Formula  Symmetry  System  Functional  Remark  Result
Cu2GeSeTe2  Cmc2_1, #36  -  BEEF-vdW  -  density of states within about 0.4 eV of the Fermi level 0.285 states/eV per atom
Lu10PN  P2/m, #10  -  DFT-PBEsol  -  density of states within about 0.4 eV of the Fermi level 1.030 states/eV per atom; shear modulus (Hill average) 33.83 GPa; Young's modulus (Hill average) 84.35 GPa; Poisson's ratio (Hill average) 0.247; longitudinal speed of sound in a polycrystal 3.159 km/s; transverse speed of sound in a polycrystal 1.831 km/s
Bi3Ni2In4Ag2Sb  C2, #5  -  DFT-r2SCAN  -  density of states within about 0.4 eV of the Fermi level 0.452 states/eV per atom
In2AgCu3  P1, #1  -  DFT-PBEsol  -  density of states within about 0.4 eV of the Fermi level 0.218 states/eV per atom; highest zone-centre vibration of the computed cell 293.7 cm⁻¹
Ag4Cu4BiSb3  P-43m  -  DFT-HSE06  -  density of states within about 0.4 eV of the Fermi level 0.328 states/eV per atom; highest zone-centre vibration of the computed cell 179.5 cm⁻¹; energy of mixing from AgCuSb and AgCuBi in the F-43m structure 0.086 meV/atom
GaAl2Zr6C3  C2/m, #12  -2% biaxial strain in the (001) plane  MS0  -  density of states within about 0.4 eV of the Fermi level 0.368 states/eV per atom
WTaB2  C2, #5  -  MS0  -  density of states within about 0.4 eV of the Fermi level 0.315 states/eV per atom
ordered NiAl0.75In1.25  P-43m, #215  -  MS2  doubtful  density of states within about 0.4 eV of the Fermi level 0.404 states/eV per atom
GaAl2Cr6C3  C2/m, #12  -  DFT-PBEsol  -  density of states within about 0.4 eV of the Fermi level 0.880 states/eV per atom; spin polarisation near the Fermi level -8.71 %; shear modulus (Hill average) 86.55 GPa; Young's modulus (Hill average) 225.3 GPa; highest zone-centre vibration of the computed cell 744.7 cm⁻¹; largest spin moment on one atom 0.608 μB
RuIrLa4Ca4  I4/mmm, #139  -  r2SCAN+SOC  -  density of states within about 0.4 eV of the Fermi level 0.886 states/eV per atom
ZnZrHfN  C2/m, #12  -  BEEF-vdW  -  density of states within about 0.4 eV of the Fermi level 0.431 states/eV per atom
Ta5Ge  P2/m, #10  -  DFT (LDA)  -  density of states within about 0.4 eV of the Fermi level 0.815 states/eV per atom
Sn2Ni  I4/mcm, #140  -  DFT-r2SCAN  -  density of states within about 0.4 eV of the Fermi level 0.435 states/eV per atom; highest zone-centre vibration of the computed cell 179.7 cm⁻¹
Zr3Ir6FeCo2  C2/m  -  vdW-DF-cx  not the ground state  density of states within about 0.4 eV of the Fermi level 0.975 states/eV per atom; spin polarisation near the Fermi level -13.21 %; largest spin moment on one atom 1.961 μB
In7N3As3Sb  Imm2, #44  -  HSEsol  -  density of states within about 0.4 eV of the Fermi level 0.089 states/eV per atom
CuMn  P4/mmm, #123  -  rMS-RPBEl  -  density of states within about 0.4 eV of the Fermi level 0.473 states/eV per atom; largest spin moment on one atom 3.752 μB
As4Se3O4  Amm2, #38  -  DFT-r2SCAN  -  density of states within about 0.4 eV of the Fermi level 0.073 states/eV per atom
ordered Hf0.5Zr0.5B2  Pmma, #51  2 + 2 superlattice  DFT (LDA)  -  density of states within about 0.4 eV of the Fermi level 0.097 states/eV per atom
TaCsF3  Pm-3m, #221  on the lattice of CsVF3  PBEsol+SOC  doubtful: a missing or small moment may come from starting with too little spin, or none  density of states within about 0.4 eV of the Fermi level 0.789 states/eV per atom
AgPt4  C2/m, #12  -  PBEsol+SOC  -  density of states within about 0.4 eV of the Fermi level 1.112 states/eV per atom
RuCr2  Fd-3m, #227  -  revTPSS  -  density of states within about 0.4 eV of the Fermi level 0.818 states/eV per atom
TiC  I4/mmm, #139  -  DFT-r2SCAN  -  density of states within about 0.4 eV of the Fermi level 0.138 states/eV per atom; highest zone-centre vibration of the computed cell 607.0 cm⁻¹
AuNb4  I4/m, #87  -  DFT-HSE06  -  density of states within about 0.4 eV of the Fermi level 0.719 states/eV per atom; highest zone-centre vibration of the computed cell 235.3 cm⁻¹
Mg2Ca2SiGe5  Pm, #6  -  r2SCAN+D3(BJ)  -  density of states within about 0.4 eV of the Fermi level 0.192 states/eV per atom; energy of mixing from CaMgSi3 and CaMgGe3 in the Pmn21 structure -19.12 meV/atom